Calculated properties

| compound | system | theory | remark | result |
|---|---|---|---|---|
| single Ru atom adsorbed on a pseudomorphic Rh single layer on Ru(0001) | - | DFT-PBEsol | not checked against measurements; the added element's arrangement is assumed | hopping diffusion barrier E_hop along the lowest-barrier direction 0.265 eV |
| rock-salt GaN co-doped with 25 at.% Zn and 25 at.% Hf (cation basis) | unstressed, disorder represented by a single Ga24Zn12Hf12N48 quasirandom cell | DFT-r2SCAN | the same calculation in r2SCAN+rVV10 missed its lab check | ΔE relative to wurtzite 409.9 meV per formula unit |
| Fe(NO) → Fe + NO (gas phase) | - | PBE0-D3(BJ)//ωB97X-D3(BJ) | not checked against measurements; a ground state's spin is unsure | BDE at 0 K 1.36 eV |
| amorphous InGaZnO4 | In atom (bonded to 6 O; 2.50 Å from the defect) at an O vacancy holding two H (charge +2; as one H on metal and a hydroxyl; the missing O was bonded to 2 Ga and 1 Zn; nearest metals Ga at 2.0 Å, Zn at 2.1 Å, Ga at 2.5 Å, Ga at 3.1 Å and In at 3.4 Å) | DFT-r2SCAN | not checked against measurements; a learned potential made the glass; without the cell's charged background, about 0.2 eV higher per unit of positive charge; with the core hole its sign may differ | In 1s XPS binding energy shift (initial-state approximation) referenced to the mean of all In sites in the defect-free film 0.28 eV; change in the atom's initial-state In 1s binding energy on introducing the defect 0.41 eV |
| c-elemental silicon | substitutional magnesium (Mg_Si), charge 0, spin 1, about C3v symmetry, nucleus: Si with 4 Si at 2.35 to 2.36 Å, 3.69 Å from the atom with the most spin, mean of 6 alike | DFT-HSE06 | the isotropic part lacks core polarization | smallest-magnitude principal value of the ²⁹Si hyperfine tensor -4.90 MHz; median-magnitude eigenvalue of A(²⁹Si) -5.12 MHz; largest-magnitude principal component of A(²⁹Si) -12.2 MHz |
| β-trisilicon tetranitride | complex of hydrogen at an interstitial site and carbon at the silicon position (H_i–C_Si), charge -3, atom: N with 1 C at 1.53 Å and 2 Si at 1.69 to 1.74 Å, 1.5 Å from the defect | HSE06 ΔSCF on r²SCAN geometries | such values missed their lab check | N 1s binding energy shift with respect to the corresponding site in the pristine bulk -1.30 eV; N 1s core-level shift with respect to the site-averaged pristine bulk value -1.60 eV |
| amorphous In-Ga-Zn oxide (In:Ga:Zn = 1:3:2) | H atom (neighbours Ga at 1.62 Å (which has 4 O); nearest O at 2.45 and 2.46 Å) at an O vacancy holding one H (charge +1; as H on metal; the missing O was bonded to 3 Ga and 1 Zn; nearest metals Ga at 1.8 Å, Ga at 2.2 Å, Ga at 2.3 Å, Zn at 2.3 Å and Ga at 2.9 Å) | LAK on r²SCAN geometries | such values missed their lab check, which had only other elements; a learned potential made the glass | ²H quadrupole coupling C_Q (eQV_zz/h) 0.064 MHz; ηQ 0.11 |
| surface reaction MoH(ads) → Mo(ads) + H(ads) on Si-terminated Mo3Si(110) | - | r²SCAN+rVV10//rev-vdW-DF2 | the same calculation in rev-vdW-DF2 missed its lab check | intrinsic activation energy of the surface step, from the adsorbed reactant 0.50 eV |
| monoclinic hafnium(IV) oxide | iron at the hafnium position (Fe_Hf), charge +2, spin 3, about C1 symmetry, nucleus: O with 1 Fe at 1.80 Å and 2 Hf at 2.16 to 2.18 Å, 1.8 Å from the atom with the most spin | PBEsol on HSE06 geometries | a lower, rearranged state exists; not a gapped ground state in this method | a_iso(¹⁷O) -3.55 MHz; axial component of the ¹⁷O hyperfine tensor, (A∥ − A_iso)/2 -3.72 MHz; CQ(¹⁷O) -3.44 MHz; local spin population from Voronoi analysis 0.233 electrons |
| electron-impact ion-pair formation from gas-phase RuH2F2 giving RuHF2⁺ and H⁻ | - | B2GP-PLYP-D3(BJ)//ωB97X-D3(BJ) | not checked against measurements | 0 K thermochemical limit for the reaction 12.41 eV |
| atomic chlorine adsorbed as a layer on Si-terminated NiSi2(111) | A = 1.15 nm² | rev-vdW-DF2 | not checked against measurements | ΔEf per adsorbate at 0.9 nm^-2 vs. Cl2(g), mean -2.16 eV; ΔEf per adsorbate at 3.5 nm^-2 vs. Cl2(g), mean -2.10 eV; ΔEf per adsorbate at 5.2 nm^-2 vs. Cl2(g), mean -2.05 eV; ΔEf per adsorbate at 7.8 nm^-2 vs. Cl2(g), mean -2.01 eV |
| subsurface O_i in WSi2(112) (tetragonal, Si termination) | least strongly bound atom of the O adlayer (4.8 nm⁻², 4 per cell), lowest-energy site at a depth of up to 2.15 Å, other adatoms remaining on the surface | RPBE on rescaled rev-vdW-DF2 geometries | the same calculation in rev-vdW-DF2 missed its lab check on pure metals | energy relative to adsorbed O 2.53 eV |
| amorphous In-Ga-O with In:Ga = 1:5 | Ga atom (bonded to 4 O; 3.94 Å from the defect) at an O vacancy (charge 0; the missing O was bonded to 1 In and 3 Ga; nearest metals Ga at 1.3 Å, In at 2.2 Å, Ga at 2.4 Å, Ga at 3.0 Å and In at 3.5 Å) | DFT-r2SCAN | such values missed their lab check; a learned potential made the glass | ⁷¹Ga NMR quadrupolar coupling parameter C_Q 23.1 MHz; ηQ 0.32 |
| amorphous In-Zn-O with In:Zn = 1:2 | O atom (neighbours Zn at 1.93 Å (which has 4 O), Zn at 2.00 Å (4 O), Zn at 2.17 Å (4 O), In at 2.23 Å (4 O); 2.59 Å from the defect) at interstitial H (charge -1; as H on metal; nearest metals Zn at 1.6 Å, In at 1.9 Å, Zn at 2.7 Å, Zn at 2.8 Å and Zn at 2.8 Å) | DFT-r2SCAN | such values missed their lab check; a learned potential made the glass; the structure isn't a minimum in HSE06; usually not the lowest form at this charge | NQCC C_Q for ¹⁷O 1.07 MHz; ηQ 0.50 |
| amorphous multicomponent oxide with In, Ga and Zn cations in a mole ratio of 1:3:6 | O atom (bonded to 2 In and 1 Zn; 2.99 Å from the defect) at an O vacancy holding two H (charge 0; as two H on metals; the missing O was bonded to 1 Ga and 3 Zn; nearest metals Zn at 2.0 Å, Zn at 2.1 Å, Ga at 2.6 Å, Zn at 2.8 Å and Zn at 3.3 Å) | DFT-r2SCAN | such values missed their lab check; a learned potential made the glass | NQCC C_Q for ¹⁷O 5.20 MHz; ηQ 0.34 |
| bare GaN(0001)-2×2 surface with Ga adatoms | reaction H2O(g) → OH* + H* (dissociative adsorption; OH goes to the Ga rest atom and H to the Ga adatom) at an adatom and the nearest rest atom (bare Ga and bare Ga), surface supercell of 1.05 nm² | r²SCAN+rVV10 | - | d(O–Ga) at the TS (bond formed) 1.90 Å; d(H–Ga) at the TS (bond formed) 1.98 Å; transition-state interatomic distance of the O–H bond broken in the reaction 1.44 Å; lower limit of the transition-state imaginary frequency 1188 1/cm |